Crystal, Symmetry, Theory, ρ [g/cm³], Average nearest-neighbour interatomic distance [Å], a [Å], Lattice constant b [Å], Lattice parameter c [Å], Average distance from Rh to its 8 nearest neighbors [Å]
Ir5RhSn8, "P1, #1", PBEsol, 12.09, 2.661, 6.583, 6.913, 6.918, 2.748